Simulation summary

GFN1-xTB (tight binding) predicts that ordered Sn0.6Si0.4 (#166) ((0001)-plane biaxial strain: -2%) has a volume of 28.1 Å³/atom.
DFT (PBEsol) predicts that intermetallic BaMn2In2 (#139) has a net magnetic moment of 0.00 μB/atom.
GFN1-xTB (tight binding) predicts that In2Al6As7P (P3m1) (remark: without LO-TO splitting) has a highest zone-center phonon frequency of 412 cm-1.
MS2 predicts that intermetallic CuPdAu7 (#162) (remark: doubtful: it includes the strain energy of another functional's geometry) has a formation energy of -0.02 eV/atom.
HSE06 hybrid DFT gives intermetallic Zr6FeCd5 (#71) a volume of 20.6 Å³/atom.
DFT (PBEsol) predicts that intermetallic Ta4FeIr3 (#139) has a density of 18.49 g/cm³, a mean distance to the nearest neighbour of 2.725 Å, a lattice constant a of 4.048 Å, a lattice constant c of 14.87 Å and a mean distance from the Ta site to its 14 nearest neighbours of 2.919 Å.
r2SCAN meta-GGA predicts that Y3InS6 (Cmc21) (-0.75% uniaxial strain along [100]) (remark: doubtful) has a hole mass (harmonic mean over directions) of 0.665 m_e.
EAM (force field) gives intermetallic NiAg7 (#139) an elastic constant C44 of 51.71 GPa, a Poisson's ratio (Hill average) of 0.358, a longitudinal speed of sound in a polycrystal of 3.924 km/s, a transverse speed of sound in a polycrystal of 1.844 km/s and an elastic Debye temperature of 242.8 K.
AM05 gives the potassium cadmium tin iodide K2CdSnI6 (#146) a lowest optical phonon at the zone centre (negative if imaginary) of 25.55 cm⁻¹.
SOGGA predicts that intermetallic FePd3 (#59) (ferromagnetic alignment) has a largest spin moment on one atom of 3.223 μB. In experiments on FePd3 (ordered, Pm-3m), the ordered moment is 3.1 μB (for Fe).
r2SCAN+rVV10 gives the palladium gold tin antimonide Pd3AuSn2Sb6 (#148) (remark: doubtful: it includes the strain energy of another functional's geometry) a formation energy of -0.26 eV/atom.
DFT (PBEsol) gives intermetallic FePtAl (#194) a bulk modulus of 176 GPa.